The band of the symmetric Hf-O stretch of OH bonded to two Hf (mixed with the Hf-O stretch of O bonded to two Hf; one mode per cell) at the reacting site after the step Hf-O-H* + Hf(NMe2)4 → Hf-O-Hf(NMe2)3* + HNMe2 (earlier: HfCl4 binds at O-H and loses Cl as HCl, then H2O replaces the grafted group's Cl with OH, releasing HCl (three times)) on α-cristobalite SiO₂(101) surface with 4.9 single silanol groups per nm² (slab model with a cell area of 1.6 nm²) was studied in r²SCAN+rVV10 (remark: the product may have lower forms), where its mean internuclear distance r of the bonds taking part in the stretch equals 2.061 Å and its bond-parallel Cartesian force constant k∥ between the two bonded atoms equals 12.2 eV/Å².